Computed values

At the DFT-HSE06 level, V_O–H complex near the a-SiO2/a-InGaZnO4 interface, model 2 (0.5 angstroms inside the InGaZnO4 (amorphous) from interface 1) (remark: one site in one model; includes a wider rearrangement of the stack; a lower structure may be missing; the passivant doesn't stay bonded at the defect; binding against interstitial H probably comes from the glass's unlike sites, not an attraction; not checked against measurements) shows an E_b(H) referenced to H interstitial 5.0 Å inside a-SiO2, bound > 0, E_F = midgap of a-InGaZnO4 of 0.69 eV.